Computed values

La6NSe3S2 (C2/m), (010) facet, 12.3 Å thick film by BEEF-vdW (remark: doubtful: it includes the strain energy of another functional's geometry) → surface energy γ 0.90 J m-2
MgFe4Sn6 (I-42m), (001) facet, 9.5 Å thick film by BEEF-vdW (remark: doubtful) → spin polarization near EF -39.78 %
α-Ti3C2Si, Be-for-Si substitution (Be_Si), 1 of 8 replaced by HISS → average DOS within approximately ±0.4 eV of the Fermi level 0.227 states/eV per atom
CuGe2P3 (Imm2), neutral P interstitial, 30-atom cell, from the pure elements by BEEF-vdW (remark: doubtful: it includes the strain energy of another functional's geometry) → ΔEf 3.26 eV